r2SCAN+rVV10 run on IL-type (ilmenite) BiScO3, R-3 phase, no external stress (remark: not checked against measurements; the ilmenite-type cell's phonons weren't tested) finished: mean bismuth–ligand distance = 2.111 angstrom, ECN of Bi = 3, mean scandium–ligand distance = 2.105 angstrom, ECN of Sc = 6